DFT results

formula & system & functional & remark & fluorine–zinc bond length [angstrom] & F(surface)-Al(adsorbate) bond distance [angstrom] \\
\hline
fluorinated wurtzite-phase ZnO(10-10) carrying 11.9 F/nm² & surface F atom (bonded to Zn, and to Al of the adsorbate; 0.1 Å above the adsorbate-free surface's top heavy atom) beside reacted AlCl3 (split into AlCl2 (on F and O) and Cl (on Zn)), surface coverage 0.75 nm⁻² & r2SCAN+rVV10 & the surface is metastable, as it has a lower form; other products may be lower & 2.03 & 1.75 \\